Calculated properties

PBEsol predicts that orthorhombic Al2Ga2P2NSb [Pmm2] has a formation energy from the elements of -0.33 eV per atom.
PBEsol predicts that Cs2PbBr4 [C2/m] has a formation energy from the elements of -1.56 eV per atom.
RPA@r2SCAN gives cubic ZnAgRhH6 [F-43m] a formation energy from the elements of 0.17 eV per atom.
SevenNet-l3i5 (machine-learned potential) gives rhombohedral Au6TeSe6 [R-3m] a formation energy from the elements of 0.04 eV per atom.
vdW-DF-C09 predicts that monoclinic BaSrMgB2O6 [Cm] (remark: doubtful: it includes the strain energy of another functional's geometry) has a formation energy from the elements of -3.05 eV per atom.
rMS-RPBEl gives hexagonal SrCu3Zn2 [P6/mmm] (remark: doubtful: it includes the strain energy of another functional's geometry) a formation energy from the elements of -0.11 eV per atom.
r2SCAN predicts that tetragonal BaCa2SiO5 [P-42m] has a formation energy from the elements of -3.09 eV per atom.
PBEsol predicts that rhombohedral PbZn3Te4 [R3m] has a formation energy from the elements of -0.30 eV per atom.
PET-OMat-S+D3(BJ) (machine-learned potential) predicts that orthorhombic In2Ga3P4As [Imm2] has a formation energy from the elements of -0.29 eV per atom.
r2SCAN gives monoclinic La2Al2TeSe3 [Pm] a formation energy from the elements of -1.48 eV per atom.
r2SCAN gives RuPd [P-3m1] a formation energy from the elements of 0.05 eV per atom.
TM predicts that hexagonal SrMg2Ag3 [P6/mmm] (remark: doubtful: it includes the strain energy of another functional's geometry) has a formation energy from the elements of -0.13 eV per atom.
LDA+SOC gives WVCSi [Pmm2] (remark: doubtful: it includes the strain energy of another functional's geometry) a formation energy from the elements of -0.09 eV per atom.
LDA predicts that CsCuCdS2 [Cmme] (remark: doubtful: it includes the strain energy of another functional's geometry) has a formation energy from the elements of -0.77 eV per atom.
r2SCAN gives tetragonal ScAg5 [P4/mmm] a formation energy from the elements of -0.10 eV per atom.
PBEsol predicts that monoclinic La3NOSe2 [C2/m] has a formation energy from the elements of -2.32 eV per atom.
r2SCAN+D3(BJ) predicts that trigonal ordered ZrS0.25Se1.75 [P3m1] has a formation energy from the elements of -1.62 eV per atom.
rSCAN predicts that cubic PdPtSb [F-43m] has a formation energy from the elements of -0.27 eV per atom.
r2SCAN predicts that monoclinic SrO4 [C2/c] has a formation energy from the elements of -1.09 eV per atom.
PBEsol gives tetragonal ZrNiSi [I4/mmm] a formation energy from the elements of -0.91 eV per atom.
PET-OMat-S (machine-learned potential) gives tetragonal SrNa2SiTe4 [I-42m] a formation energy from the elements of -0.81 eV per atom.
r2SCAN+D3(BJ) gives monoclinic GaSeI [P2_1/m] a formation energy from the elements of -0.74 eV per atom.
LDA gives orthorhombic Rb2PdCl3Br [Amm2] (remark: doubtful: it includes the strain energy of another functional's geometry) a formation energy from the elements of -1.50 eV per atom.
PBEsol gives hexagonal Sr2Au2PAs [P-6m2] a formation energy from the elements of -0.94 eV per atom.
r2SCAN+SOC predicts that triclinic RaSnCl3F3 [P1] has a formation energy from the elements of -2.55 eV per atom.
r2SCAN gives monoclinic CaLuLiS3 [C2/m] a formation energy from the elements of -2.20 eV per atom.
r2SCAN gives hexagonal Cr2InB [P6_3/mmc] a formation energy from the elements of 0.16 eV per atom.
r2SCAN+D3(BJ) gives trigonal TiPtS3Te [P3m1] a formation energy from the elements of -0.93 eV per atom.
BEEF-vdW gives rhombohedral MgBi2Te4 [R-3m] a formation energy from the elements of -0.40 eV per atom.
r2SCAN gives hexagonal ZrMgSi [P-6m2] a formation energy from the elements of -0.26 eV per atom.
PET-MAD-S 1.6 (machine-learned potential) predicts that TiNbAlC [P-3m1] has a formation energy from the elements of -0.72 eV per atom.
PBEsol predicts that orthorhombic Zn3Se2O [Cmc2_1] has a formation energy from the elements of -0.88 eV per atom.